Computed values

## NaCuTiS3 (space group Pnma), (100) surface
r2SCAN meta-GGA results
surface energy: 0.38 J/m2

## antiperovskite Ti3InC (space group Pm-3m), (111) surface
r2SCAN meta-GGA results
surface energy: 2.42 J/m2

## double perovskite tricalcium tungstate(0 1 0)
r2SCAN meta-GGA results
surface energy: 1.13 J/m2

## Ag3Pd2Sr(10-11) (space group P6/mmm)
r2SCAN meta-GGA results
surface energy: 1.08 J/m2

## Ir3WTi4(3 2 1) (space group Im-3m)
r2SCAN meta-GGA results
surface energy: 2.61 J/m2

## TcSc3(20-21) (space group P63/mmc)
r²SCAN+rVV10 results
surface energy: 1.35 J/m2

## ZrPd2 (space group I4/mmm), (103) surface
r2SCAN meta-GGA results
surface energy: 1.83 J/m2

## LaGeS3 (space group P21/c), (001) surface
r²SCAN+rVV10 results
surface energy: 0.57 J/m2